Simulation summary

Q: What does HSE06 give for rhombohedral Mg<sub>2</sub>Mn<sub>3</sub>O<sub>8</sub> in R-3m (remark: the magnetic order is undecided)?
A: The magnetic moment is 0.69 Bohr magnetons per atom.

Task: estimate the r2SCAN result for La2Lu6Ga in I4/mmm.
Answer: modulus of rigidity (G) 26 GPa and elastic modulus 66 GPa

Task: estimate the r2SCAN+rVV10 result for triclinic In<sub>2</sub>TeO<sub>5</sub> in P-1.
Answer: E<sub>form</sub> -1.51 eV atom⁻¹

Q: What does Boltzmann equation in r2SCAN give for monoclinic Cu<sub>2</sub>GeO<sub>3</sub> in C2/m (temperature: 300)?
A: The directionally averaged lattice thermal conductivity κ<sub>L</sub> at 300 K from the r2SCAN phonon BTE is 11.15 W/(m K), the minimum over directions of the r2SCAN lattice thermal conductivity (LTC) at 300 K is 5.40 W/(m K), the lattice thermal conductivity anisotropy κ<sub>max</sub>/κ<sub>min</sub> at 300 K (r2SCAN) is 3, the r2SCAN average phonon linewidth-to-frequency ratio at 300 K is 1.8 % and the off-diagonal fraction κ<sub>OD</sub>/κ<sub>L</sub> at 300 K (BTE, r2SCAN) is 2.23 %.

Task: estimate the Boltzmann equation in r2SCAN+U result for tetragonal Ni<sub>2</sub>FeF<sub>6</sub> in P4<sub>2</sub>/mnm (temperature: 300).
Answer: mean fractional linewidth ⟨Γ/ω⟩ at T = 300 K from the r2SCAN+U phonon Boltzmann equation 1.66 % and proportion of κ<sub>lat</sub> due to intermode phonon tunnelling at 300 K (Boltzmann transport, r²SCAN+U) 5.27 %

Task: estimate the r2SCAN's bands fitted to HSE06's (with spin-orbit coupling) result for AgCu2TaSe4 in P-42m (temperature: 600, bands: hse06, carriers: holes, doping: 19).
Answer: bandgap of the input band structure (HSE06 with SOC) 2.32 eV

Task: estimate the r2SCAN result for hexagonal InBi in P6<sub>3</sub>/mmc.
Answer: magnetic moment 0.00 Bohr magnetons per atom

Task: estimate the DD-RSH-CAM with spin-orbit coupling result for TiSn3O8 in Immm.
Answer: computed lowest direct band-to-band transition energy minus band gap in DD-RSH-CAM 0.00 eV

Task: estimate the r2SCAN result for the (100) surface plane of orthorhombic Co<sub>2</sub>NiB in Pnma.
Answer: surface energy γ 2.74 J m⁻²

Q: What does HSE06 give for orthorhombic BaLaGaO<sub>4</sub> in P2<sub>1</sub>2<sub>1</sub>2<sub>1</sub> (temperature: 300)?
A: The c-axis κ<sub>l</sub> at T = 300 K obtained by solving the BTE at the HSE06 level is 1.77 W/(m K).

Task: estimate the r2SCAN result for hexagonal Ba<sub>3</sub>Pb<sub>2</sub>Si<sub>3</sub>O<sub>11</sub> in P-6.
Answer: V/N 17.5 Å^3/atom

Q: What does r2SCAN give for orthorhombic Sr<sub>2</sub>PtSb<sub>2</sub> in Cmc2<sub>1</sub>?
A: The crystallographic density D<sub>x</sub> is 6.69 g/cm3, the E<sub>compound</sub> − E<sub>competing</sub> phases is 69 meV/atom and the energy of cohesion is 3.92 eV atom⁻¹.

Task: estimate the r2SCAN+rVV10 result for trigonal ordered BaIn<sub>2</sub>As<sub>0.5</sub>P<sub>1.5</sub> in P3m1.
Answer: magnetic moment 0.00 Bohr magnetons per atom

Task: estimate the r2SCANh result for trigonal NdTiNbO<sub>6</sub> in P3.
Answer: V/N 13.1 Å^3/atom

Q: What does r2SCAN+rVV10 give for the (100) surface plane of monoclinic Y<sub>4</sub>CoSc<sub>3</sub>W<sub>4</sub>O<sub>24</sub> in Cc (nonmagnetic calculation) (remark: may be polar)?
A: The surface energy γ is 1.69 J m⁻².

Task: estimate the PBEsol result for orthorhombic CuTe<sub>2</sub> in Pnma.
Answer: E<sub>form</sub> -0.01 eV atom⁻¹

Q: What does Boltzmann equation in r2SCAN+U give for BaCu6O4 in I4122 (temperature: 300)?
A: The r2SCAN+U direction-averaged lattice thermal conductivity κ<sub>L</sub> at 300 K is 1.13 W/(m K), the lowest directional κ<sub>L</sub> at 300 K (r2SCAN+U, phonon BTE) is 0.95 W/(m K), the lattice thermal conductivity anisotropy κ<sub>max</sub>/κ<sub>min</sub> at 300 K (r2SCAN+U, BTE) is 1.56, the mean fractional linewidth ⟨Γ/ω⟩ at T = 300 K from the r2SCAN+U phonon Boltzmann equation is 3.08 % and the proportion of κ<sub>lat</sub> due to intermode phonon tunnelling at 300 K (Boltzmann transport, r²SCAN+U) is 23.82 %.

Task: estimate the r2SCAN result for cubic ScWC in F-43m.
Answer: crystallographic density D<sub>x</sub> 9.42 g/cm3, E<sub>compound</sub> − E<sub>competing</sub> phases 257 meV/atom, energy of cohesion 6.76 eV atom⁻¹ and total density of states (TDOS) at E<sub>F</sub> 0.52 per eV per atom

Q: What does r2SCAN, with independent particles give for rhombohedral Ti<sub>2</sub>W<sub>3</sub>Re<sub>2</sub>Os in R-3m?
A: The imaginary part of the film's refractive index at 365 nm is 3.23 and the Re(ñ) of the film at 365 nm is 3.86.

Task: estimate the r2SCAN+U result for Cu3VO4 in I-42m.
Answer: computed Kane parameter E<sub>p</sub> for the transition across the lowest direct bandgap 0.03 eV, computed energy of the absorption threshold above the fundamental gap 0.64 eV, Δn(589 nm) 0.701 and real refractive index (589 nm) 2.04

Task: estimate the r2SCAN+U result for the (11-1) surface plane of monoclinic GdNiO<sub>2</sub> in C2/m.
Answer: surface energy γ 0.75 J m⁻²

Q: What does HSE06 give for Cs2Cd(SeO3)2 in R-3m?
A: The magnetic moment is 0.00 Bohr magnetons per atom.

Task: estimate the r2SCAN result for the (210) surface plane of orthorhombic CaMnSb<sub>3</sub> in Pbcm.
Answer: work function 4.13 eV

Q: What does r2SCAN give for orthorhombic ZnInAlO<sub>4</sub> in Cmcm?
A: The crystallographic density D<sub>x</sub> is 5.59 g/cm3, the E<sub>compound</sub> − E<sub>competing</sub> phases is 92 meV/atom and the energy of cohesion is 4.94 eV atom⁻¹.

Task: estimate the r2SCAN+rVV10 result for Mg2PdO4 in Cmmm.
Answer: crystallographic density D<sub>x</sub> 4.87 g/cm3, E<sub>compound</sub> − E<sub>competing</sub> phases -11 meV/atom and energy of cohesion 4.77 eV atom⁻¹

Task: estimate the PBEsol result for tetragonal CaThH<sub>4</sub> in P4/mmm.
Answer: V/N 12.9 Å^3/atom

Task: estimate the PBEsol result for Hf2ZrMoO in P4/mmm.
Answer: V/N 16.3 Å^3/atom

Q: What does phonons at Γ and the response to a field (r2SCAN+rVV10) give for BaCdHgSb2 in Pnma (temperature: 600, bands: hse06, carriers: electrons, doping: 19)?
A: The static relative permittivity supplied to AMSET is 32.0 and the ħω_po is 11 meV.

Q: What does r2SCAN give for CaPrMgFeO6 in P21 (remark: 4f moments left out)?
A: The largest local moment is 2.31 μB, the magnetization is 0.00 T and the lowest energy among non-FM spin configurations, referenced to FM is -14 meV per magnetic atom.

Task: estimate the r2SCAN result for cubic ZnSc<sub>15</sub>N<sub>16</sub> in Im-3m.
Answer: crystallographic density D<sub>x</sub> 4.42 g/cm3, E<sub>compound</sub> − E<sub>competing</sub> phases 50 meV/atom, energy of cohesion 6.32 eV atom⁻¹ and total density of states (TDOS) at E<sub>F</sub> 0.23 per eV per atom

Task: estimate the an independent-particle absorption spectrum (r2SCAN, shifted to HSE06's gap) result for Hg2MoO4 in P2/c.
Answer: computed energy of the absorption threshold above the fundamental gap 0.52 eV, Δn(589 nm) 0.434 and real refractive index (589 nm) 2.24

Q: What does r2SCAN give for the (11-20) surface plane of rhombohedral Sc<sub>3</sub>TaS<sub>7</sub> in R-3?
A: The surface energy γ is 0.50 J m⁻².